1. orthorhombic Ba-Pd-In compound BaPdIn2 (Cmcm, orthorhombic): r²SCAN wavelength (dip in reflectance) 400 nm, reflectance (dip in reflectance) 47 %
2. hexagonal Li-Hg compound LiHg3 (P6_3/mmc, hexagonal): r²SCAN wavelength (dip in reflectance) 690 nm, reflectance (dip in reflectance) 70 %
3. Ir4AgB3 (Pmmm): r²SCAN wavelength (dip in reflectance) 530 nm, reflectance (dip in reflectance) 43 %
4. Ca2PtSi2 (C2/m): r²SCAN wavelength (dip in reflectance) 530 nm, reflectance (dip in reflectance) 39 %
5. tetragonal Y-Ni-In-Sn compound Y2Ni4InSn3 (P-4m2, tetragonal): r²SCAN wavelength (dip in reflectance) 420 nm, reflectance (dip in reflectance) 38 %
6. tetragonal Rb-Cd-In compound RbCdIn6 (P4/mmm, tetragonal): r²SCAN wavelength (dip in reflectance) 480 nm, reflectance (dip in reflectance) 62 %
7. hexagonal cerium rhenium hydride CeReH9 (P6_3/mmc, hexagonal): r²SCAN wavelength (dip in reflectance) 520 nm, reflectance (dip in reflectance) 11 %
8. tetragonal Y-Pt-In compound Y4PtIn3 (P4/mmm, tetragonal): r²SCAN wavelength (dip in reflectance) 660 nm, reflectance (dip in reflectance) 51 %